DFT results

Calculations on a surface Ru atom (bonded to O and 9 Ru, and to N of the adsorbate; 1.0 Å below the adsorbate-free surface's top heavy atom) beside intact adsorbed NH2 on Ru(0001), with a quarter layer of O in hcp hollows (2×2) (coverage 0.99 per nm²) with r²SCAN on r²SCAN+rVV10 geometries yield a Bader charge on Ru in the ground state of 0.37 e and a q_Bader(Ru) with the core hole (hole charge included) of 0.05 e.